Calculated properties

Compound; Space group; Case; Theory; Total magnetic moment difference (cell with one vacancy minus perfect cell) [μB]
Al1 Ni3 O6; R3; neutral V_O; r2SCAN; 2
Cd2Zn2Te3Se; C2; neutral Zn vacancy; r2SCAN+rVV10; 0.86
Mn1 O6 Pb2 Te1; C2/m; neutral V_O; r2SCAN+U; 0.00
L12 Pt₃Sn; Pm-3m; neutral V_Pt; LDA; 0.00
C4 N1 Ti5; R-3m; neutral V_N; r2SCAN; 0.00
As4 Rb2 Zn5; Cmcm; neutral V_Zn; r2SCAN; 0.00
Co3 Pd1; P6₃/mmc; neutral V_Pd; r2SCAN; 0.20
Ni3Sn-type UPt₃; -; neutral V_U; r2SCAN; -4.01